Simulation summary

PBEsol predicts that CdGaAlSSe3 (space group P1) (ε_biax = +2% in the (001) plane, all other strains zero) has an energy relative to the unstrained structure of 4.551 meV/atom and a mean biaxial stress (tension positive) of 1.427 GPa.
r2SCAN gives RbCa2Cl5 (space group Immm) (+2.4% shear, axes [010] and [100]) an energy relative to the unstrained structure of 0.391 meV/atom and a shear stress of 0.192 GPa.
PBEsol predicts that MgB2GeN4 (space group I-42m) (under uniaxial strain of -1.2% in the [100] direction) has an energy relative to the unstrained structure of 0.902 meV/atom and a uniaxial normal stress (compression negative) of -2.813 GPa.
vdW-DF gives Hf3TiO8 (space group C2/m) ((001) in-plane biaxial strain of -1.6%) an energy relative to the unstrained structure of 5.759 meV/atom and a mean biaxial stress (tension positive) of -4.675 GPa.